CdGa₂S₃Se [#1]; DFT-LDA; volume: 22.2 A^3/atom
Ba₁₀CaLa [#139], ε_biax = -1% in the (100) plane; DFT (PBEsol); volume: 52.8 A^3/atom
TaCu2Al [Fm-3m]; HSE06 hybrid DFT; volume: 14.0 A^3/atom
Cu₂HgGeSSe₃ [#8]; DFT (PBEsol); volume: 21.9 A^3/atom
Au₄CuSn₃ [#25]; DFT (PBEsol); volume: 20.9 A^3/atom
NbMo₃Ru₄ [#187]; MACE-MPA-0 (machine-learned potential); volume: 15.1 A^3/atom
Ba₂MgAlBO₆ [#160]; DFT (PBEsol); volume: 13.2 A^3/atom
Ti₃In [#139], +2% axial strain in the [001] direction; MACE-MPA-0 (machine-learned potential); volume: 18.2 A^3/atom
Si4C3Ge [P-43m], +1.5% biaxial strain in the (001) plane; PBEsol+D3(BJ); volume: 12.7 A^3/atom
rhombohedral nickel trifluoride [#167]; r2SCAN meta-GGA; volume: 10.6 A^3/atom
RbLiCd₃O₄ [#8]; SevenNet-l3i5+D3(BJ) (machine-learned potential); volume: 15.8 A^3/atom
InGa₃PSb₃ [#160]; rev-vdW-DF2; volume: 29.1 A^3/atom
CaRh₂Sn₂ [#69]; r2SCAN meta-GGA; volume: 21.7 A^3/atom
La₂ZrScGe₂ [#71], at p = 4 GPa; r²SCAN+D3(BJ)-ATM; volume: 24.0 A^3/atom
AlBN2 [Cm]; DFT-LDA; volume: 8.8 A^3/atom
half-Heusler ErPtBi, ε_biax = +1% in the (001) plane; DFT (PBEsol); volume: 24.8 A^3/atom